DFT results

Crystal & Space group & Case & Theory & Remark & Result \\
\hline
α-Al2O3 & R-3c, #167 & C dopant on an Al site neighboring an O interstitial, net charge -1 e & DFT-r2SCAN & - & net Bader charge of one oxygen atom located 0.6 Å from the centre of the defect -1.13 e; net Bader charge of one oxygen atom located 1.7 Å from the centre of the defect -1.46 e; net Bader charge of one oxygen atom located 1.8 Å from the centre of the defect -1.42 e; net Bader charge of one oxygen atom located 2.3 Å from the centre of the defect -1.62 e; average Bader charge of 2 O atoms 2.5 Å from the defect center -1.61 e; net Bader charge of one oxygen atom located 2.6 Å from the centre of the defect -1.64 e \\
the gas-phase dissociative ionization e⁻ + CFClBr → CClBr + F⁺ + 2 e⁻ & - & - & ωB97M-V//ωB97X-D3(BJ) & not checked against measurements & 0 K thermochemical limit for the reaction 21.62 eV \\
Si(111), with one H on each top Si atom & - & etch step (*Si)3SiH + CF3(g) → (*Si)3Si• + CHF3(g) (CF3• taking H), 1.15 nm² cell & HSE06-D3(BJ)//r2SCAN+rVV10 with a CCSD(T) cluster correction & this method missed its lab check on barriers; no saddle was found; semilocal DFT tends to lower or remove radicals' barriers; the barrier from the intact adsorbed state is unknown & overall activation energy (maximum energy rise from any state to any later state, desorption included) 0.13 eV \\
Nb(cyclo[CCHCHCHCH])Cp adsorbed on Si-terminated NbSi2(10-12) & - & - & rev-vdW-DF2 & - & adsorbate net charge from Bader charge analysis -0.23 e; adsorption-induced work function shift Δφ for a surface area of 2.05 nm² per adsorbate -1.02 eV; maximum harmonic vibrational wavenumber of the adsorbate 3155 cm⁻¹ \\
amorphous HfO2 film on amorphous InGa3Zn2O8 & - & O atom (bonded to 3 Hf at 2.05 to 2.11 Å; 4.0 Å from the defect's centre; 3.9 Å into the amorphous HfO2 from the interface) at an O vacancy (charge +2; 5.8 Å into the amorphous HfO2 from the interface) in a stack & PBEsol ΔSCF on HSE06 geometries & atoms' shifts narrowly missed their lab check; one small model of the interface; includes this model's interface dipole & EB − ⟨EB⟩ for O 1s (average taken inside the amorphous InGa3Zn2O8 without the defect) -0.63 eV; O 1s initial-state shift with respect to the average binding energy in the interior of the amorphous InGa3Zn2O8 without the defect -0.73 eV; final-state contribution to the O 1s core-level shift relative to the mean line inside defect-free amorphous InGa3Zn2O8 0.10 eV \\
amorphous ternary oxide containing gallium and zinc in a mole ratio of 1 to 1 & - & O atom (bonded to 1 Ga and 2 Zn; 3.94 Å from the defect) at interstitial H (charge +1; as a hydroxyl; nearest metals Zn at 2.4 Å, Zn at 2.4 Å, Zn at 2.5 Å, Ga at 2.6 Å and Ga at 2.7 Å) & DFT-r2SCAN & such values missed their lab check; a learned potential made the glass; includes a lasting rearrangement of the glass & ¹⁷O quadrupolar coupling constant C_Q 5.24 MHz; EFG asymmetry parameter η 0.35 \\
MoS2 (2H polytype, P63/mmc) containing 7.7×10²⁰ Ta atoms per cm³ on 4.17% of its Mo lattice sites & - & bulk layered material, ordered neutral dopants, lattice constants fixed at pristine r2SCAN+rVV10 values, SOC neglected & TASK on r2SCAN+rVV10 geometries & not checked against measurements & folding-corrected band slope dE/dk at the Fermi surface relative to the undoped band's 0.95; spectral weight of the unfolded band at the Fermi surface 85 %; Ta-derived fraction of the band at the Fermi level EF 5.1 %; projected weight of the undoped band on the atom to be replaced, at the Fermi surface 2.9 % \\
InGaZnO4 (amorphous, low density, 5.24 g/cm³) & - & In atom (bonded to 5 O at 2.05 to 2.33 Å), defect-free quenched configuration #3 & r2SCAN with semicore states & such values missed their lab check, which had only other elements; a learned potential made the glass; the sign means little, as η is near 1 & quadrupole coupling constant C_Q of ¹¹⁵In 206 MHz \\
WN & Pm-3m, #221 & fluorine trapped by the tungsten vacancy, 3 W neighboring F, with off-lattice displacement of host N & DFT-r2SCAN & - & nearest F–W separation 2.18 Å; distance from F to the nearest ideal N lattice site (vacant) 0.01 Å; distance from F to the nearest W vacancy 2.1 Å \\
Rh2Si & Pnma, #62 & - & LAK & not checked against measurements & product of bulk resistivity and electron mean free path for current along a, with constant mean free path 16.1 ×10⁻¹⁶ Ω m²; resistivity–mean free path product for transport along b, constant-λ approximation 16.0 ×10⁻¹⁶ Ω m²; (ρ₀λ)_c, constant mean free path 11.5 ×10⁻¹⁶ Ω m²; (ρ₀λ)_avg, average over transport directions, constant mean free path 14.2 ×10⁻¹⁶ Ω m² \\
dimerized Ge(100) (2×1) fully covered by OH/H pairs, one per dimer, with the OH groups in line along one side of the row & - & Cl atom (in Cl3Hf; bonded to Hf; one of 3 alike) of the adsorbed product of the step O-H* + HfCl4 → O-HfCl3* + HCl, coverage = 0.78/nm2 & HSE06 ΔSCF on r2SCAN+rVV10 geometries & its lab check passed, but had no case like this; the product may have lower forms & Cl 2p3/2 binding energy (referenced to the vacuum level of the adsorbate-free surface, calibrated to one measured line) 202.96 eV \\
amorphous ternary oxide containing indium and zinc in a mole ratio of 1 to 5 & - & Zn atom (neighbours O at 1.89, 1.95 and 2.01 Å; H at 1.71 Å; nearest metal Zn at 2.75 Å; 1.71 Å from the defect) at an O vacancy holding two H (charge 0; as two H on metals; the missing O was bonded to 1 In and 3 Zn; nearest metals Zn at 2.0 Å, Zn at 2.1 Å, In at 2.4 Å, Zn at 2.6 Å and Zn at 2.6 Å) & DFT-r2SCAN & such values missed their lab check; a learned potential made the glass; the sign means little, as η is near 1 & ⁶⁷Zn quadrupole coupling constant (C_Q) 15.5 MHz; EFG asymmetry parameter η 0.98 \\
amorphous SiO2 film surface with an areal OH density of 4.1/nm² & - & reaction Mo(cht)(CO)3 → Mo(cht)(CO)2* + CO (Mo(cht)(CO)3 = tricarbonyl(cycloheptatriene)molybdenum) at a full inhibitor layer of bis(dimethylamino)dimethylsilane (bound by SiMe2(NMe2)2 + H* → SiC4H12N* + C2H7N; 2.1 per nm²), in-plane cell area 1.45 nm² & optB88-vdW//r2SCAN+rVV10 & not checked against measurements; an unconfirmed saddle; one patch of a glass that a learned potential made; other bonds change too; the slab has a lower form & ETS − E(separated reactants) 1.21 eV; activation barrier from the adsorbed state 2.30 eV; change in transition-state energy on inhibition, inhibited minus uninhibited, most favourable site on each surface 0.80 eV \\
[1-100] symmetric tilt grain boundary with boundary plane (33-68) in hcp Ru & - & - & DFT-r2SCAN & this method missed its lab check & grain boundary energy per unit area 2.053 J/m²; interface excess volume per area 0.32 Å \\
H elimination from adsorbed cyclo[CH(CH2CH3)CH2CH2CH2CH2] to adsorbed cyclo[C(CH2CH3)CH2CH2CH2CH2] plus adsorbed H on the Si-terminated NiSi2(111) surface & - & - & harmonic transition-state theory on rev-vdW-DF2 & this method missed its lab check on barriers & decadic logarithm of the forward rate coefficient in s⁻¹ at 200 °C -3.1; decadic logarithm of the forward rate coefficient in s⁻¹ at 300 °C -0.4; decadic logarithm of the forward rate coefficient in s⁻¹ at 400 °C 1.4; log10 of the reverse rate constant in s⁻¹ at 300 °C, per site at unit coverages -1.9; log10 γ at 300 °C, γ = reaction probability per gas-surface collision -12.8 \\
gaseous AlMe(NH2)⁻ & - & anion of: amido(methyl)aluminium & ωB97M-V//ωB97X-D3(BJ) & - & 2S+1 (ground state) 1 \\